Rb2TeF6 [I4/m]
functional: r2SCAN
electron mass m* in the basal (ab) plane: 3.9 m_e
effective mass of electrons along the crystallographic c axis: 1.7 m_e

MnCuAuZn [F-43m]
functional: r2SCAN
abs(m_spin) on Mn (SOC): 4.00 μ_B
net spin magnetic moment including spin–orbit interaction: 4.02 μB per formula unit

HfIr4Sn6 [I-42m], 119Sn Mössbauer effect
functional: r2SCAN
average isomer shift relative to CaSnO3 or SnO2: 1.66 mm/s

HfRhZnAl [F-43m]
functional: r2SCAN
5d-projected electron count per Hf site in the occupied bands: 3.4
barycentre of the filled part of the Hf 5d band referenced to the Fermi energy: -2.59 eV
4d-projected electron count per Rh site in the occupied bands: 8.4
barycentre of the filled part of the Rh 4d band referenced to the Fermi energy: -2.88 eV
3d-projected electron count per Zn site in the occupied bands: 9.9
barycentre of the filled part of the Zn 3d band referenced to the Fermi energy: -7.84 eV

TiZnSb [P4/nmm]
functional: r2SCAN
3d-projected electron count per Ti site in the occupied bands: 3.1
barycentre of the filled part of the Ti 3d band referenced to the Fermi energy: -1.49 eV
3d-projected electron count per Zn site in the occupied bands: 10
barycentre of the filled part of the Zn 3d band referenced to the Fermi energy: -7.52 eV
5s-projected electron count per Sb site in the occupied bands: 1.7
barycentre of the filled part of the Sb 5s band referenced to the Fermi energy: -9.71 eV

TaCrB4 [Immm]
functional: r2SCAN
magnetic moment per atom: 0.00 μB/atom

Cu4PdS4 [I-42m]
functional: r2SCAN
unscreened intraband plasma energy: 2.86 eV
smallest eigenvalue of the unscreened plasma frequency tensor: 2.22 eV
lowest plasmon energy: 19.19 eV
quasi-static Q_LSPR (−ε1/ε2) at 633 nm: 1.1
αs (opaque sample): 41 %
visible light transmission (VLT) through a 10 nm film: 71 %

WPt2Ge3 [Pmc2_1]
functional: r2SCAN
mean interband ε″ (800–2500 nm): 15